DFT results

crystal, space group, system, functional, remark, result
polar orthorhombic HfO2 (space group 29) with cation-site Sr at 6.25% and compensating O vacancies on 3.12% of the O sublattice, -, "zero stress, one Hf30Sr2O62 SQS supercell, best unconstrained minimum-energy path found for switching 32 f.u.", DFT (LDA), not checked against measurements, barrier height for polarization switching 23.1 meV per formula unit
clean (110) facet of W, -, "reaction [CH3S]* + MoCl5 → Cl* + [CH3S]MoCl4 at a full inhibitor layer of methanethiol (bound by MeSH → CH3S* + ½ H2; 8.1 per nm²), less one molecule per cell,, supercell area 1.48 nm², p_gas = 10 Pa", transition-state theory on rev-vdW-DF2//r2SCAN+rVV10, "not checked against measurements; each molecule is taken to wait as the bound ion; from a constrained structure, not a true saddle; the adsorbed precursor is ionized, so this holds only at about one per cell; the products lie above the transition state; the reference layer relaxed to a lower form; with estimated vibrations", "Arrhenius activation energy referenced to the adsorbed state at 400 °C 1.53 eV; log10 k_fwd (k_fwd in s⁻¹, adsorbed reactant) at 400 °C -0.1"
amorphous InGaZnO_x (In/Ga/Zn molar ratio 5/1/6), -, "Zn atom (bonded to 4 O; 3.57 Å from the defect) at an O vacancy holding two H (charge +2; as one H on metal and a hydroxyl; the missing O was bonded to 2 In and 1 Ga; nearest metals Ga at 1.7 Å, In at 2.1 Å, Zn at 3.2 Å, In at 3.3 Å and Zn at 3.4 Å)", LAK on r2SCAN geometries, such values missed their lab check; a learned potential made the glass, ⁶⁷Zn NQCC (C_Q) -18.4 MHz
niobium–tellurium neutral-atom pair in isolation, -, "for the lowest state found, signed by the polarity of the tellurium end", scalar-relativistic r2SCAN, -, permanent dipole moment (PDM) at R = 1.4 Å 0.93 D; permanent dipole moment (PDM) at R = 1.5 Å 0.30 D; permanent dipole moment (PDM) at R = 1.6 Å -1.09 D; permanent dipole moment (PDM) at R = 1.8 Å -2.32 D; permanent dipole moment (PDM) at R = 2 Å -3.09 D; permanent dipole moment (PDM) at R = 2.2 Å -3.78 D
interstitial F in amorphous In-Ga oxide (In:Ga = 1:2), -, "charge -1, as a fluoride ion, with F bonded to In at 2.11 Å, In at 2.13 Å", DFT-r2SCAN, a learned potential made the glass, harmonic frequency of the defect's highest localized mode with the host clamped 390 cm^-1; Bader charge q_Bader of that F -0.77 e
α-cristobalite SiO2(101) with 4.9 single silanols per nm², -, "C atom (in C2H7HfO3Zn; bonded to 2 H, C and Zn) of the adsorbed product of the step Hf-O-H* + ZnEt2 → Hf-O-ZnEt* + C2H6 (earlier: HfCl4 binds at O-H and loses Cl as HCl, then H2O replaces the grafted group's Cl with OH, releasing HCl (three times)), coverage 0.61 per nm²", r2SCAN ΔSCF on r2SCAN+rVV10 geometries, "its lab check passed, but had no case like this; the product may have lower forms", "E_B(C 1s) (adsorbate-free surface E_vac = 0, calibrated to one experimental line) 289.52 eV"
periodic bulk crystal of AlF3, R-3c, etch reaction AlF3(s) + 2 NH3(g) → AlF(NH2)2(g) + 2 HF(g), r2SCAN+rVV10, -, "overall reaction energy, normalized per atom removed 5.32 eV"
wurtzite ZnO with Li on 16.7% of the cation sites and Sc on 16.7% of the cation sites, -, "stress-free, one quasi-random Zn32Li8Sc8O48 cell, single domain", DFT (LDA), the same calculation in r2SCAN+rVV10 missed its lab check, "d33 39.8 pm/V; d31 -15.8 pm/V; d15 -10.4 pm/V; effective piezoelectric coefficient d33,f of a clamped film along c 16.52 pm/V"
a free-standing (001) film of 8 cation layers cut from monoclinic (P21/c) Hf0.5Zr0.5O2, -, "Hf and Zr in alternate planes, with 2 H2O taken up on each face per 27 Å² cell", r2SCAN+rVV10, not checked against measurements; sensitive to the arrangement of H, average Bader charge per cation in cation layer 1 from the higher-E_vac surface 2.66 e; average Bader charge per cation in cation layer 2 from the higher-E_vac surface 2.66 e; average Bader charge per cation in cation layer 3 from the higher-E_vac surface 2.66 e; average Bader charge per cation in cation layer 4 from the higher-E_vac surface 2.66 e; average Bader charge per cation in cation layer 5 from the higher-E_vac surface 2.66 e; average Bader charge per cation in cation layer 6 from the higher-E_vac surface 2.66 e
As on S's site in free-standing monolayer 1T-ZrS2, -, -, rev-vdW-DF2, such values missed their lab check, E(+/2+) - E_VBM 0.13 eV; E_CBM - E(+/2+) 1.00 eV; ε(+2/+1) − E_vac -6.46 eV; E(-/+) - E_VBM 0.44 eV; E_CBM - E(-/+) 0.69 eV; ε(+1/-1) − E_vac -6.15 eV
gas-phase reaction GeH4 + HF → GeH3F + H2, -, -, CCSD(T)//PBE0-D3(BJ), not checked against measurements; a structure keeps a stray imaginary mode; the barrier from the reactants' complex may be much higher, "enthalpy of activation, ΔH‡, at T = 298 K for a single step, with separated reactants as the zero of enthalpy 175.9 kJ mol⁻¹"
the gas-phase oxidative addition Ni(CO)3 + HI → NiHI(CO)3, -, -, ωB97X-D3(BJ), the path may end in a higher isomer of the product, ΔS of reaction at 1 bar and 298 K -143.5 J/(mol K); ΔZPE of reaction 9.0 kJ mol⁻¹
gas-phase dissociative ionization e⁻ + RhCp(chd) → Rh(chd) + Cp⁺ + 2 e⁻, -, "chd: 1,3-cyclohexadiene", ωB97M-V//ωB97X-D3(BJ), not checked against measurements, thermochemical onset at 0 K 12.73 eV
bare NiAl(110), -, "O atom (bonded to H and C, and to Al of the surface) of intact adsorbed iPrOH, coverage 1.08 per nm²", r2SCAN ΔSCF on r2SCAN+rVV10 geometries, not checked against measurements, "core-level O 1s binding-energy shift (relative to O bonded to H and C in gaseous iPrOH, after adding the adsorbate-free surface's work function) -0.04 eV; initial-state part of the O 1s shift (relative to O bonded to H and C in gaseous iPrOH, after adding the adsorbate-free surface's work function) 2.85 eV; final-state (screening) part of the O 1s shift (relative to O bonded to H and C in gaseous iPrOH, after adding the adsorbate-free surface's work function) -2.89 eV"
gaseous FeI2(CO), -, name: carbonyldiiodoiron, ωB97M-V//ωB97X-D3(BJ), not checked against measurements, EA (adiabatic) 2.74 eV
non-crystalline TiO2 with 4.1 surface OH groups per square nanometer, -, "reaction Hf(MeCp)2Me(OMe) → Hf(MeCp)2(OMe)* + Me* (Hf(MeCp)2Me(OMe) = methoxo(methyl)bis(methylcyclopentadienyl)hafnium), 1.46 nm² surface unit cell", ωB97M-V//r2SCAN+rVV10, r2SCAN+rVV10 missed its lab check on barriers; a lower path may exist; one patch of a glass that a learned potential made; the saddle covers only part of the step, energy barrier with respect to the adsorbed state 1.06 eV; transition-state energy relative to the separated reactants -0.69 eV
gas-phase dissociative electron attachment e⁻ + PtHMe3 → PtHMe2⁻ + CH3, -, -, PBE0-D3(BJ)//ωB97X-D3(BJ), not checked against measurements, thermochemical onset at 0 K -0.17 eV
amorphous InGaZnO_x (In/Ga/Zn molar ratio 1/3/2), -, "Ga atom (bonded to 4 O; 3.39 Å from the defect) at an O vacancy holding one H (charge -1; as H on metal; the missing O was bonded to 3 Ga; nearest metals Ga at 1.4 Å, In at 2.1 Å, Zn at 2.4 Å, Ga at 3.3 Å and Ga at 3.4 Å)", HSE06 on r2SCAN geometries, "such values missed their lab check; a learned potential made the glass; metals trap two of the electrons, and in HSE06 such forms are almost never as stable as charge +1", ⁷¹Ga quadrupolar coupling constant C_Q 18.5 MHz
amorphous hydrogenated silicon carbonitride (a-SiCN:H) containing 39 at.% hydrogen (Si36N22C28H54 model), -, "reaction Si-N + H2O → Si-OH + H-N of one molecule with one Si-N bond, one site chosen for a low TS, d(Si–N) = 1.77 Å, neighbors: 2 N + 2 C (attacked Si), 1 H + 2 Si (leaving N), angles to the bond at N = 116°, 118°", r2SCAN+rVV10, this method missed its lab check on reaction energies; the glass is a bond-switching model, ΔE_r with respect to the isolated gas molecule and the empty glass host (exothermic if < 0) -1.05 eV
helium–sulfur neutral-atom pair in isolation, -, in the lowest electronic state located, scalar-relativistic r2SCAN, -, HOMO level at 0.6 Å separation -7.71 eV; HOMO level at 0.7 Å separation -7.57 eV; HOMO level at 0.8 Å separation -7.43 eV; HOMO level at 0.9 Å separation -7.28 eV; HOMO level at 1 Å separation -7.13 eV; HOMO level at 1.1 Å separation -7.00 eV
titanium–copper neutral-atom pair in isolation, -, "classical trajectories on the repulsive branch of the lowest potential curve found, at the stated c.m. energy", scalar-relativistic PBE0, not checked against measurements, momentum transfer cross-section σ_mt at a collision energy of 100 eV 3.18 Å²; momentum transfer cross-section σ_mt at a collision energy of 300 eV 1.93 Å²; momentum transfer cross-section σ_mt at a collision energy of 1000 eV 1.03 Å²; momentum transfer cross-section σ_mt at a collision energy of 3000 eV 0.531 Å²
SO2/(2×2)-O/Ir(111) with a quarter monolayer of fcc-site O, -, "non-dissociative adsorption, θ = 0.98 nm⁻²", r2SCAN+rVV10, a bond of the surface opens, deformation energy of the substrate 2.41 eV; adsorbate strain energy (distortion/interaction analysis) 0.78 eV; E_int between the deformed adsorbate and surface -5.07 eV; nonlocal dispersion contribution to the adsorption energy -0.36 eV; change in zero-point energy upon adsorption 0.08 eV; maximum harmonic frequency of the adsorbate 871 cm^-1
In⁺ production in the gas phase through e⁻ + InI → In⁺ + I + 2e⁻, -, -, ωB97M-V//ωB97X-D3(BJ), not checked against measurements, thermochemical onset at 0 K 8.88 eV
the gas-phase reaction RuCp(dmpd) + H2 → Ru(dmpd)H + CpH, -, "dmpd: 2,4-dimethylpentadienyl", transition-state theory on CCSD(T)//PBE0-D3(BJ), not checked against measurements; the saddle lies below the separated products; oxidative addition wasn't searched, log10 of the pseudo-first-order rate constant in s⁻¹ at 100 Pa of co-reactant and 200 °C -23.5; log10 of the pseudo-first-order rate constant in s⁻¹ at 100 Pa of co-reactant and 300 °C -17.7; log10 of the pseudo-first-order rate constant in s⁻¹ at 100 Pa of co-reactant and 400 °C -13.6